Computed values

compound  space group  case  functional  remark  result
LiS  Fm-3m  -  PBEsol  -  density of states within about 0.2 eV of the Fermi energy 0.873 states/eV per atom; Fermi-surface average of v_F 4.572 10⁵ m/s; energy relative to the P63/mmc phase 416.7 meV per atom
Sn3Zn2Te5  R-3m  at 6 GPa  r2SCAN  -  density of states within about 0.2 eV of the Fermi energy 0.183 states/eV per atom
Co2NiAl  Fm-3m  +0.8% uniaxial strain along [111]  PBEsol  -  density of states within about 0.2 eV of the Fermi energy 0.983 states/eV per atom; Fermi-surface average of v_F 2.148 10⁵ m/s; spin polarization around the Fermi energy -51.58 %; max. atomic spin moment m_s 0.987 μ_B; magnetocrystalline anisotropy K per atom (K > 0 for an easy axis) 0.002 meV per atom; MAE per unit volume (positive for easy-axis anisotropy) 0.026 MJ/m³
manganese monoboride  Cmcm, no. 63  -  LDA  -  density of states within about 0.2 eV of the Fermi energy 0.843 states/eV per atom; Fermi-surface average of v_F 2.237 10⁵ m/s; spin polarization around the Fermi energy 29.94 %; max. atomic spin moment m_s 1.484 μ_B
Mo2SnSe6  Cm, no. 8  -1.6% (001) biaxial strain  rev-vdW-DF2  -  density of states within about 0.2 eV of the Fermi energy 0.327 states/eV per atom; strain energy 3.597 meV per atom; average in-plane stress (tensile positive) -1.454 GPa
In4GaSb5  R-3m  -  r²SCAN+rVV10+SOC  -  density of states within about 0.2 eV of the Fermi energy 0.553 states/eV per atom
Nb2Ti4Mo3  P-3m1, no. 164  -  AM05  -  density of states within about 0.2 eV of the Fermi energy 1.475 states/eV per atom
vanadium(IV) sulfide  P-6m2, no. 187  cell parameters taken from MoS2  rev-vdW-DF2  -  density of states within about 0.2 eV of the Fermi energy 0.518 states/eV per atom; spin polarization around the Fermi energy -33.31 %; max. atomic spin moment m_s 0.750 μ_B
La2PtAs2  P63/mmc, no. 194  -  LDA  -  density of states within about 0.2 eV of the Fermi energy 0.215 states/eV per atom
Zr3N  P6322, no. 182  -  WC  doubtful: the average over energy may be far from the value at the Fermi level itself, and can even change the other way  density of states within about 0.2 eV of the Fermi energy 0.667 states/eV per atom
D019 WCo3  P63/mmc  spins ferromagnetic  LDA (VWN)  doubtful: the smearing may have much effect on the result  density of states within about 0.2 eV of the Fermi energy 1.010 states/eV per atom; max. atomic spin moment m_s 0.000 μ_B
TaTi5Pt2  P-4m2  -  vdW-DF-cx  -  density of states within about 0.2 eV of the Fermi energy 0.983 states/eV per atom